Relaxed structures from a DFT study of a C vacancy near the interface of nitrided SiO2 on the polar faces of 4H-SiC

They can include metastable forms and reference structures, such as a clean host or a free molecule. Learned potentials proposed many of the starting structures, and made any amorphous part.

A periodic cell (C82H3N13O62Si122, charge -2), relaxed in r2SCAN:
282
Lattice="11.0972 0 0 -0.4268 11.089 0 -0.4669 -0.38 26.8402" pbc="T T T"
C 8.011 0.741 0.534
C 2.049 2.077 0.723
C 6.388 6.507 0.65
C 3.361 7.32 0.742
C 0.246 7.969 0.71
C 10.162 2.959 0.804
N 5.419 9.658 0.759
N 5.024 1.426 0.918
C 1.26 5.09 0.899
N 8.389 8.808 0.874
N 2.466 10.275 0.937
N 10.56 10.986 0.898
N 7.127 3.629 0.97
N 4.214 4.314 0.976
N 9.289 5.84 0.995
Si 9.744 1.149 1.317
Si 5.178 7.897 1.27
Si 10.052 9.297 1.302
Si 7.102 10.037 1.259
Si 1.591 0.334 1.373
Si 6.702 1.931 1.36
Si 3.781 2.624 1.378
Si 0.794 3.36 1.442
Si 8.803 4.161 1.438
Si 5.868 4.805 1.442
Si 8.042 7.088 1.401
Si 2.054 8.572 1.359
Si 4.165 10.791 1.352
Si 2.999 5.563 1.467
Si -0.135 6.272 1.49
C 7.07 10.019 3.139
C 9.678 1.125 3.217
C 6.723 1.861 3.247
C 10.126 9.237 3.21
C 4.128 10.823 3.241
C 1.575 0.391 3.259
C 3.71 2.626 3.271
C 0.768 3.354 3.307
C 8.857 4.089 3.304
C 5.883 4.768 3.308
C 2.958 5.631 3.329
C -0.109 6.314 3.338
C 7.902 7.046 3.251
C 2.069 8.52 3.251
Si 6.12 8.09 3.628
Si 6.281 0.138 3.849
Si 8.773 10.444 3.817
Si 3.281 0.905 3.887
Si 0.294 1.611 3.883
Si 8.412 2.356 3.881
Si 5.439 3.079 3.897
Si 2.486 3.881 3.922
Si 10.56 4.58 3.922
Si 7.558 5.331 3.901
Si 1.631 6.822 3.92
Si 9.613 7.545 3.889
Si 3.857 9.079 3.924
Si 0.741 9.738 3.873
Si 4.734 6.098 3.985
C 8.802 10.469 5.741
C 6.257 0.137 5.773
C 3.275 0.884 5.794
C 0.283 1.607 5.782
C 8.402 2.351 5.785
C 5.425 3.085 5.799
C 2.435 3.84 5.811
C 10.54 4.574 5.809
C 7.542 5.316 5.801
C 1.582 6.801 5.819
C 9.654 7.537 5.788
C 6.622 8.256 5.761
C 3.68 9.03 5.844
C 0.706 9.739 5.779
C 4.563 6.028 5.879
Si 1.568 0.372 6.389
Si 9.666 1.096 6.375
Si 6.696 1.848 6.404
Si 3.719 2.605 6.409
Si 0.723 3.337 6.402
Si 8.818 4.088 6.395
Si 5.842 4.812 6.436
Si 2.865 5.561 6.434
Si -0.147 6.317 6.397
Si 7.918 7.064 6.375
Si 4.973 7.779 6.437
Si 1.992 8.529 6.431
Si 10.087 9.256 6.388
Si 7.082 9.953 6.355
Si 4.127 10.738 6.42
C 1.569 0.367 8.285
C 9.673 1.1 8.272
C 6.695 1.86 8.312
C 3.72 2.607 8.302
C 0.721 3.336 8.297
C 8.815 4.087 8.283
C 5.841 4.813 8.336
C 2.853 5.562 8.323
C -0.152 6.312 8.291
C 7.958 7.042 8.309
C 4.964 7.775 8.348
C 1.982 8.514 8.344
C 10.098 9.26 8.303
C 7.104 9.99 8.294
C 4.127 10.738 8.332
Si -0.134 -0.108 8.922
Si 7.968 0.618 8.92
Si 4.986 1.371 8.941
Si 2.021 2.081 8.885
Si 10.078 2.834 8.859
Si 7.121 3.588 8.937
Si 1.141 5.097 8.893
Si 9.245 5.809 8.92
Si 6.255 6.548 8.945
Si 0.27 8.024 8.947
Si 8.387 8.769 8.923
Si 5.405 9.494 8.945
Si 4.13 4.33 8.951
Si 3.266 7.281 8.968
Si 2.416 10.238 8.953
C 10.073 2.835 10.721
C -0.123 -0.097 10.843
C 7.975 0.632 10.835
C 4.98 1.371 10.848
C 2.031 2.071 10.758
C 7.128 3.595 10.843
C 1.146 5.107 10.766
C 9.256 5.802 10.84
C 8.399 8.779 10.837
C 4.133 4.331 10.873
C 6.262 6.545 10.855
C 3.26 7.272 10.885
C 0.262 8.019 10.871
C 5.4 9.488 10.861
C 2.409 10.232 10.878
Si 0.717 3.335 11.156
Si 9.694 1.143 11.433
Si 6.69 1.872 11.444
Si 8.853 4.065 11.436
Si 7.976 7.049 11.438
Si 1.575 0.396 11.499
Si 3.692 2.603 11.466
Si 5.854 4.823 11.482
Si 2.829 5.542 11.495
Si -0.139 6.278 11.489
Si 4.972 7.754 11.496
Si 1.967 8.498 11.493
Si 10.101 9.282 11.474
Si 7.106 9.999 11.454
Si 4.127 10.73 11.465
C 0.723 3.329 12.886
C 9.713 1.172 13.343
C 6.674 1.884 13.322
C 7.989 7.061 13.315
C 3.677 2.613 13.386
C 8.891 4.052 13.368
C 5.895 4.834 13.408
C 2.813 5.504 13.446
C 4.957 7.725 13.43
C 1.955 8.49 13.388
C 10.101 9.315 13.397
C 7.1 10.01 13.352
C 4.125 10.716 13.365
C 1.579 0.42 13.507
C -0.14 6.255 13.458
Si 0.345 1.84 13.907
Si 8.396 2.36 13.931
Si 2.201 3.738 13.901
Si -0.386 4.385 13.907
Si 7.654 5.333 13.933
Si 3.674 8.987 13.937
Si 8.794 10.555 13.95
Si 6.245 0.16 13.95
Si 3.322 0.89 14.015
Si 5.413 3.129 13.994
Si 9.667 7.587 13.964
Si 6.688 8.266 13.979
Si 4.542 5.966 14.063
Si 1.556 6.736 14.09
Si 0.706 9.749 14.077
C 0.72 3.302 15.208
H 6.705 8.259 15.462
O 3.629 0.972 15.647
O 8.38 2.193 15.577
O 7.951 5.455 15.555
O 3.483 8.951 15.566
O 8.549 10.738 15.593
N 6.293 0.408 15.702
O 4.549 5.687 15.713
N 9.505 7.781 15.684
N 5.372 3.106 15.764
N 0.731 9.44 15.835
N 1.627 6.805 15.878
Si 7.916 0.754 16.198
Si 5.052 1.466 16.298
H 0.704 3.278 16.298
Si 2.128 8.449 16.301
Si 8.985 6.328 16.442
Si 5.012 4.5 16.739
O 10.354 5.454 16.734
Si -0.624 8.784 16.71
Si 0.612 6.268 17.193
O 6.122 5.176 17.729
O 0.029 7.696 17.743
O 7.917 0.866 17.779
O 3.918 3.937 17.843
O 8.218 6.785 17.763
O 2.593 8.439 17.831
O 9.762 9.699 17.845
O 4.902 1.514 17.917
Si 6.875 6.353 18.537
O 1.18 5.672 18.616
O 5.954 7.677 18.715
O 0.286 0.662 18.834
Si 4.001 2.592 18.758
O 2.513 2.005 18.976
Si 10.017 10.479 19.232
Si 7.626 0.39 19.285
O 6.035 10.343 19.336
Si 2.472 8.87 19.366
O 2.084 10.439 19.381
Si 1.724 0.753 19.581
O 9.009 -0.232 19.799
Si 5.541 8.843 19.765
O 7.444 5.816 19.944
Si 0.695 6.388 20.035
O 3.949 8.788 20.006
O 7.416 1.745 20.134
O 10.154 6.212 20.096
O 1.433 7.855 20.098
O 4.645 2.799 20.213
O -0.366 9.823 20.57
Si 8.822 5.526 20.752
O 8.929 3.896 20.859
O 1.419 0.879 21.179
O 6.23 8.458 21.165
Si 7.923 2.713 21.345
O 1.203 5.68 21.401
Si 5.134 2.597 21.741
Si 0.222 10.683 21.847
O 6.548 3.38 21.905
O 5.463 1.056 22.14
O 8.624 6.158 22.209
O 7.615 10.432 22.155
O 8.668 1.839 22.485
Si 6.632 9.212 22.526
O 3.965 3.078 22.723
O 10.534 0.051 22.782
O 1.284 9.917 22.797
Si 8.977 0.336 23.016
Si 1.318 5.795 23.015
O 5.346 9.817 23.281
O 7.392 8.169 23.447
Si 5.309 0.249 23.546
O 1.835 4.361 23.519
Si 7.769 6.609 23.489
O 2.396 6.909 23.457
O 6.427 5.712 23.586
O -0.069 6.154 23.743
O 3.742 0.235 23.849
Si 3.185 3.647 24.018
Si 2.069 10.36 24.164
O 8.618 0.021 24.569
O 4.221 4.674 24.698
O 4.652 7.298 24.666
O 6.167 0.916 24.758
Si 5.344 5.831 24.782
O 8.668 6.518 24.802
Si 3.057 7.517 24.807
O 2.632 9.057 24.899
O 1.536 0.133 25.122
O 2.66 2.529 25.052
Si 10.164 6.059 25.122
O -0.031 2.148 25.204
O 8.313 2.387 25.324
O 10.045 4.469 25.445
Si 7.621 0.898 25.534
Si 1.443 1.652 25.701
Si 9.771 2.92 25.836
O 6.211 5.732 26.123
O 2.605 6.717 26.139
O -0.251 7.161 26.126
H 0.85 4.722 26.649

A periodic cell (C82H3N13O62Si122, charge -1, net moment 1 μB), relaxed in r2SCAN:
282
Lattice="11.0972 0 0 -0.4268 11.089 0 -0.4669 -0.38 26.8402" pbc="T T T"
C 3.239 7.291 0.546
C 7.992 0.74 0.553
C 2.023 2.077 0.72
C 0.193 7.972 0.684
N 5.431 9.653 0.746
C 10.12 2.969 0.811
C 6.283 6.583 0.791
N 5.008 1.42 0.914
C 1.2 5.08 0.875
N 8.371 8.814 0.89
N 2.46 10.269 0.926
N 10.544 10.99 0.903
N 7.078 3.659 0.989
N 4.183 4.309 0.979
N 9.218 5.861 1.023
Si 4.882 7.973 1.239
Si 7.097 10.035 1.238
Si 9.733 1.158 1.319
Si 2.009 8.551 1.297
Si 10.045 9.304 1.302
Si 4.164 10.781 1.338
Si 1.589 0.329 1.362
Si 6.676 1.944 1.357
Si 3.76 2.611 1.368
Si 0.76 3.353 1.435
Si 8.759 4.173 1.447
Si 2.942 5.551 1.415
Si 8.004 7.12 1.42
Si 5.816 4.835 1.452
Si -0.178 6.276 1.473
C 1.602 0.366 3.249
C 9.7 1.148 3.221
C 6.715 1.888 3.247
C 2.044 8.454 3.191
C 10.152 9.242 3.215
C 7.157 10.062 3.18
C 4.202 10.674 3.215
C 3.724 2.573 3.265
C 0.747 3.333 3.3
C 8.821 4.111 3.314
C 5.827 4.901 3.321
C 2.871 5.553 3.293
C -0.139 6.293 3.324
C 7.927 7.094 3.297
Si 3.976 8.736 3.645
Si 8.861 10.494 3.843
Si 6.293 0.147 3.863
Si 3.33 0.809 3.877
Si 0.321 1.598 3.885
Si 8.414 2.367 3.892
Si 5.422 3.121 3.902
Si 2.461 3.817 3.911
Si 10.545 4.566 3.926
Si 7.538 5.36 3.935
Si 1.591 6.783 3.894
Si 9.673 7.554 3.909
Si 6.654 8.36 3.944
Si 0.785 9.71 3.859
Si 4.529 6.127 4.001
C 3.762 8.961 5.733
C 6.301 0.131 5.776
C 3.318 0.849 5.778
C 0.321 1.597 5.781
C 8.427 2.349 5.79
C 5.448 3.088 5.794
C 2.46 3.819 5.801
C 10.56 4.563 5.809
C 7.564 5.327 5.82
C 1.603 6.775 5.794
C 9.703 7.532 5.799
C 6.734 8.285 5.84
C 0.759 9.72 5.764
C 8.859 10.478 5.757
C 4.585 6.031 5.87
Si 1.608 0.353 6.385
Si 9.708 1.106 6.391
Si 6.721 1.849 6.41
Si 3.744 2.58 6.401
Si 0.749 3.325 6.405
Si 8.844 4.083 6.409
Si 5.864 4.809 6.443
Si 2.88 5.546 6.432
Si -0.109 6.3 6.406
Si 8.001 7.048 6.439
Si 5.011 7.776 6.437
Si 2.062 8.499 6.384
Si 10.145 9.252 6.401
Si 7.154 10.002 6.42
Si 4.167 10.682 6.373
C 1.604 0.354 8.276
C 9.707 1.098 8.278
C 6.723 1.854 8.31
C 3.748 2.59 8.29
C 0.75 3.328 8.295
C 8.843 4.081 8.288
C 5.867 4.808 8.333
C 2.885 5.55 8.314
C -0.118 6.3 8.292
C 8.001 7.034 8.334
C 5.013 7.766 8.336
C 2.029 8.499 8.311
C 10.139 9.253 8.306
C 7.147 9.995 8.319
C 4.161 10.711 8.3
Si -0.097 -0.113 8.929
Si 8.003 0.625 8.939
Si 5.013 1.35 8.93
Si 2.05 2.068 8.884
Si 10.109 2.83 8.869
Si 7.148 3.582 8.943
Si 1.174 5.086 8.898
Si 9.285 5.797 8.939
Si 0.315 8.015 8.942
Si 8.431 8.767 8.943
Si 5.437 9.487 8.95
Si 2.452 10.221 8.941
Si 4.158 4.315 8.95
Si 6.289 6.537 8.956
Si 3.304 7.271 8.959
C 10.1 2.828 10.725
C -0.094 -0.104 10.843
C 8.004 0.628 10.842
C 5.006 1.356 10.837
C 2.057 2.06 10.753
C 7.153 3.588 10.843
C 1.175 5.097 10.763
C 9.286 5.792 10.846
C 8.43 8.772 10.843
C 4.159 4.318 10.865
C 6.289 6.536 10.856
C 3.292 7.262 10.874
C 0.295 8.01 10.863
C 5.429 9.478 10.858
C 2.439 10.22 10.867
Si 0.745 3.325 11.159
Si 9.724 1.136 11.442
Si 6.713 1.864 11.447
Si 8.88 4.056 11.446
Si 8.004 7.04 11.444
Si 1.605 0.385 11.5
Si 3.718 2.59 11.464
Si 5.877 4.813 11.485
Si 2.856 5.532 11.494
Si -0.108 6.27 11.493
Si 4.999 7.745 11.499
Si 1.998 8.488 11.491
Si 10.134 9.273 11.478
Si 7.134 9.993 11.461
Si 4.153 10.718 11.466
C 0.746 3.319 12.887
C 9.738 1.164 13.347
C 6.695 1.876 13.321
C 8.009 7.051 13.313
C 3.7 2.602 13.38
C 8.912 4.044 13.372
C 5.913 4.823 13.404
C 2.835 5.496 13.437
C 4.979 7.716 13.428
C 1.978 8.479 13.383
C 10.124 9.306 13.395
C 7.123 10.002 13.354
C 4.147 10.704 13.363
C 1.604 0.409 13.503
C -0.118 6.247 13.454
Si 0.371 1.831 13.91
Si 8.418 2.352 13.935
Si 2.225 3.728 13.899
Si -0.362 4.376 13.911
Si 7.67 5.324 13.933
Si 3.694 8.976 13.942
Si 6.266 0.152 13.954
Si 3.345 0.88 14.015
Si 5.433 3.12 13.997
Si 9.687 7.577 13.965
Si 6.71 8.257 13.982
Si 8.816 10.547 13.955
Si 4.561 5.957 14.061
Si 1.576 6.726 14.089
Si 0.728 9.738 14.079
C 0.748 3.295 15.209
H 6.722 8.251 15.464
O 3.647 0.961 15.644
O 8.398 2.186 15.578
O 7.944 5.451 15.553
O 3.493 8.934 15.569
O 8.565 10.734 15.595
N 6.31 0.402 15.703
O 4.552 5.675 15.705
N 9.507 7.776 15.679
N 5.384 3.097 15.763
N 0.742 9.425 15.833
N 1.633 6.789 15.873
Si 7.932 0.749 16.203
Si 5.066 1.458 16.303
H 0.734 3.271 16.298
Si 2.137 8.431 16.305
Si 8.977 6.325 16.441
Si 5.011 4.489 16.737
O 10.346 5.444 16.71
Si -0.62 8.775 16.708
Si 0.605 6.252 17.18
O 6.115 5.173 17.723
O 0.029 7.681 17.734
O 7.919 0.868 17.783
O 3.912 3.923 17.835
O 8.209 6.782 17.76
O 2.592 8.409 17.836
O 9.754 9.682 17.839
O 4.913 1.512 17.921
Si 6.858 6.358 18.528
O 1.141 5.643 18.608
O 5.935 7.682 18.694
O 0.259 0.652 18.825
Si 3.989 2.58 18.754
O 2.505 1.974 18.943
Si 9.994 10.469 19.226
Si 7.606 0.383 19.284
O 6.005 10.346 19.324
Si 2.45 8.843 19.371
O 2.047 10.41 19.371
Si 1.705 0.737 19.561
O 8.982 -0.257 19.797
Si 5.517 8.842 19.75
O 7.407 5.821 19.941
Si 0.651 6.364 20.02
O 3.928 8.779 20.012
O 7.395 1.733 20.143
O 10.106 6.226 20.102
O 1.414 7.819 20.101
O 4.601 2.795 20.224
O -0.389 9.817 20.566
Si 8.777 5.527 20.754
O 8.899 3.898 20.856
O 6.219 8.46 21.146
O 1.401 0.88 21.159
Si 7.893 2.715 21.345
O 1.132 5.607 21.37
Si 5.099 2.617 21.751
Si 0.194 10.693 21.83
O 6.52 3.389 21.9
O 5.412 1.077 22.167
O 8.541 6.137 22.221
O 7.58 10.439 22.167
O 8.63 1.85 22.501
Si 6.594 9.215 22.512
O 3.952 3.13 22.746
O 10.507 0.068 22.766
O 1.252 9.933 22.789
Si 8.952 0.344 23.013
Si 1.253 5.782 22.972
O 2.296 6.96 23.329
O 5.296 9.816 23.254
O 1.82 4.397 23.549
Si 7.702 6.61 23.501
O 7.33 8.17 23.451
Si 5.268 0.242 23.553
O 6.366 5.719 23.678
O -0.129 6.133 23.723
O 3.709 0.222 23.896
Si 3.165 3.675 24.044
Si 2.012 10.366 24.166
O 8.613 0.027 24.576
O 4.515 7.316 24.623
Si 2.916 7.506 24.716
O 6.139 0.881 24.777
O 4.197 4.671 24.784
Si 5.255 5.889 24.837
O 8.61 6.525 24.809
O 2.512 9.042 24.912
O 1.478 0.146 25.119
O 2.626 2.539 25.058
Si 10.108 6.064 25.099
O -0.071 2.172 25.215
O 8.262 2.386 25.347
Si 7.596 0.884 25.53
O 9.973 4.483 25.465
Si 1.406 1.665 25.692
Si 9.723 2.929 25.838
O 2.399 6.629 25.983
O -0.335 7.173 26.11
O 6.064 5.963 26.221
H 0.778 4.708 26.625

A periodic cell (C82H3N13O62Si122), relaxed in r2SCAN:
282
Lattice="11.0972 0 0 -0.4268 11.089 0 -0.4669 -0.38 26.8402" pbc="T T T"
C 7.967 0.647 0.56
C 3.229 7.205 0.577
C 2.02 2.024 0.717
C 6.353 6.428 0.661
C 0.195 7.923 0.7
C 10.113 2.907 0.802
N 5.004 1.315 0.944
C 1.18 5.018 0.854
N 8.364 8.755 0.912
N 10.54 10.942 0.91
N 7.093 3.554 0.961
N 4.182 4.234 0.959
N 9.224 5.808 1.03
N 5.378 9.421 0.993
N 2.455 10.21 0.956
Si 4.963 7.628 1.194
Si 9.718 1.102 1.317
Si 2.019 8.503 1.325
Si 10.041 9.262 1.31
Si 7.084 9.944 1.3
Si 1.578 0.291 1.367
Si 6.677 1.859 1.361
Si 3.754 2.542 1.363
Si 0.748 3.299 1.427
Si 8.763 4.109 1.435
Si 5.84 4.729 1.395
Si 2.92 5.472 1.383
Si 8.005 7.052 1.405
Si 4.136 10.689 1.405
Si -0.179 6.228 1.471
C 9.687 1.129 3.223
C 2.104 8.464 3.238
C 10.146 9.226 3.223
C 7.138 10.048 3.219
C 1.589 0.362 3.258
C 6.713 1.864 3.254
C 3.712 2.579 3.261
C 0.742 3.323 3.295
C 8.824 4.093 3.303
C 5.86 4.816 3.266
C 2.851 5.545 3.256
C -0.141 6.294 3.321
C 7.868 7.085 3.287
C 4.162 10.739 3.284
Si 4.581 6.11 3.71
Si 6.29 0.164 3.903
Si 3.29 0.866 3.909
Si 0.304 1.595 3.89
Si 8.41 2.357 3.897
Si 5.42 3.093 3.898
Si 2.453 3.819 3.907
Si 10.544 4.56 3.923
Si 7.536 5.336 3.918
Si 1.595 6.781 3.902
Si 9.648 7.545 3.91
Si 0.771 9.718 3.881
Si 8.857 10.488 3.866
Si 6.608 8.39 3.978
Si 3.854 9.028 3.977
C 4.592 6.119 5.7
C 6.284 0.153 5.803
C 3.296 0.885 5.801
C 0.309 1.613 5.783
C 8.418 2.36 5.791
C 5.434 3.111 5.786
C 2.456 3.848 5.79
C 10.553 4.575 5.802
C 7.562 5.338 5.799
C 1.59 6.802 5.792
C 9.685 7.543 5.796
C 6.719 8.31 5.849
C 3.714 9.034 5.847
C 0.739 9.738 5.779
C 8.848 10.492 5.77
Si 1.589 0.376 6.406
Si 9.699 1.123 6.403
Si 6.712 1.88 6.425
Si 3.732 2.616 6.414
Si 0.745 3.345 6.407
Si 8.836 4.096 6.407
Si 5.849 4.856 6.386
Si 2.893 5.588 6.379
Si -0.124 6.311 6.407
Si 7.988 7.057 6.44
Si 5.003 7.801 6.441
Si 2.01 8.52 6.44
Si 10.124 9.264 6.416
Si 7.144 10.026 6.443
Si 4.149 10.756 6.447
C 1.59 0.374 8.287
C 9.697 1.118 8.282
C 6.711 1.881 8.314
C 3.739 2.617 8.294
C 0.744 3.349 8.289
C 8.833 4.103 8.281
C 5.847 4.844 8.292
C 2.893 5.58 8.274
C -0.126 6.32 8.287
C 7.991 7.053 8.329
C 4.999 7.786 8.328
C 2.009 8.52 8.335
C 10.126 9.27 8.312
C 7.136 10.016 8.328
C 4.148 10.746 8.335
Si -0.111 -0.094 8.942
Si 7.993 0.65 8.95
Si 2.041 2.091 8.892
Si 10.101 2.853 8.871
Si 7.133 3.614 8.932
Si 4.151 4.344 8.942
Si 1.176 5.109 8.882
Si 9.277 5.815 8.941
Si 5.004 1.385 8.953
Si 6.279 6.558 8.953
Si 3.294 7.289 8.964
Si 0.297 8.031 8.961
Si 8.42 8.784 8.952
Si 5.427 9.509 8.962
Si 2.435 10.247 8.966
C 10.093 2.85 10.722
C 1.175 5.119 10.749
C -0.104 -0.085 10.848
C 7.995 0.65 10.845
C 4.999 1.381 10.846
C 2.05 2.08 10.754
C 7.142 3.614 10.832
C 9.28 5.812 10.843
C 6.282 6.556 10.849
C 8.421 8.791 10.845
C 4.153 4.342 10.856
C 3.285 7.282 10.871
C 0.284 8.029 10.87
C 5.42 9.496 10.86
C 2.429 10.241 10.877
Si 0.739 3.348 11.158
Si 9.716 1.158 11.448
Si 8.871 4.077 11.445
Si 7.997 7.059 11.447
Si 1.595 0.407 11.511
Si 6.706 1.89 11.452
Si 3.71 2.615 11.47
Si 5.869 4.835 11.486
Si 2.852 5.552 11.495
Si -0.112 6.287 11.495
Si 4.992 7.763 11.505
Si 1.99 8.507 11.498
Si 10.124 9.293 11.488
Si 7.126 10.013 11.467
Si 4.146 10.739 11.474
C 0.74 3.342 12.884
C 9.732 1.184 13.348
C 6.69 1.897 13.322
C 8.004 7.069 13.312
C 3.693 2.623 13.38
C 8.906 4.062 13.367
C 5.908 4.842 13.403
C 2.83 5.514 13.434
C 4.974 7.734 13.428
C 1.974 8.498 13.383
C 10.118 9.324 13.398
C 7.117 10.021 13.354
C 4.143 10.724 13.364
C 1.597 0.429 13.504
C -0.121 6.264 13.45
Si 0.365 1.852 13.91
Si 8.412 2.371 13.94
Si 2.219 3.749 13.9
Si -0.368 4.395 13.911
Si 7.665 5.342 13.934
Si 3.69 8.995 13.943
Si 6.262 0.172 13.957
Si 3.339 0.9 14.017
Si 5.427 3.138 14
Si 9.682 7.594 13.967
Si 6.705 8.275 13.984
Si 8.811 10.566 13.959
Si 4.555 5.973 14.066
Si 1.574 6.744 14.09
Si 0.724 9.756 14.084
C 0.742 3.313 15.206
H 6.718 8.267 15.466
O 3.641 0.977 15.643
O 8.393 2.203 15.581
O 7.951 5.463 15.55
O 3.493 8.955 15.568
O 8.562 10.751 15.595
N 6.307 0.418 15.702
O 4.547 5.684 15.707
N 9.509 7.786 15.679
N 5.378 3.11 15.762
N 0.741 9.439 15.833
N 1.639 6.807 15.869
Si 7.928 0.764 16.209
Si 5.062 1.47 16.304
H 0.726 3.287 16.295
Si 2.139 8.448 16.308
Si 8.989 6.33 16.441
Si 5.009 4.498 16.742
O 10.361 5.454 16.703
Si -0.618 8.783 16.709
Si 0.616 6.262 17.179
O 6.125 5.173 17.716
O 0.037 7.69 17.733
O 7.918 0.873 17.789
O 3.916 3.93 17.844
O 8.226 6.779 17.764
O 2.597 8.429 17.835
O 9.754 9.69 17.836
O 4.91 1.517 17.921
Si 6.875 6.349 18.527
O 1.168 5.652 18.6
O 5.954 7.674 18.692
O 0.285 0.644 18.833
Si 3.999 2.587 18.764
O 2.518 1.983 18.984
Si 10.009 10.467 19.226
Si 7.621 0.383 19.291
O 6.027 10.338 19.333
Si 2.47 8.847 19.376
O 2.076 10.415 19.399
Si 1.722 0.735 19.585
Si 5.537 8.832 19.748
O 9.004 -0.244 19.803
O 7.43 5.798 19.934
Si 0.679 6.362 20.017
O 3.949 8.768 20.012
O 10.137 6.204 20.088
O 1.435 7.82 20.102
O 7.41 1.729 20.156
O 4.638 2.799 20.224
O -0.381 9.796 20.56
Si 8.806 5.515 20.741
O 8.921 3.888 20.876
O 6.239 8.435 21.143
O 1.402 0.858 21.183
Si 7.919 2.702 21.36
O 1.164 5.617 21.377
Si 5.128 2.591 21.747
Si 0.199 10.658 21.832
O 6.544 3.363 21.93
O 5.437 1.045 22.154
O 8.59 6.156 22.198
O 7.569 10.437 22.161
O 8.661 1.831 22.513
Si 6.603 9.198 22.504
O 3.968 3.077 22.746
O 10.513 0.015 22.78
O 1.255 9.886 22.79
Si 8.961 0.316 23.01
Si 1.293 5.759 22.978
O 5.293 9.777 23.249
O 2.371 6.903 23.364
Si 5.27 0.209 23.531
O 1.831 4.353 23.536
Si 7.729 6.61 23.466
O 7.356 8.17 23.453
O 6.372 5.729 23.587
O -0.08 6.114 23.748
O 3.708 0.205 23.865
Si 3.176 3.63 24.03
Si 2.03 10.331 24.15
O 8.613 -0.019 24.575
Si 2.965 7.481 24.746
O 6.128 0.829 24.781
O 4.209 4.641 24.759
Si 5.308 5.821 24.792
O 8.626 6.496 24.783
O 4.566 7.267 24.753
O 2.574 9.024 24.904
O 1.499 0.099 25.125
O 2.631 2.51 25.065
Si 10.116 6.026 25.093
O -0.068 2.128 25.214
O 8.254 2.328 25.358
Si 7.587 0.825 25.522
O 9.959 4.44 25.457
Si 1.412 1.622 25.68
Si 9.717 2.881 25.823
O 2.383 6.642 26.016
O 6.213 5.766 26.127
O -0.337 7.131 26.13
H 0.742 4.645 26.604
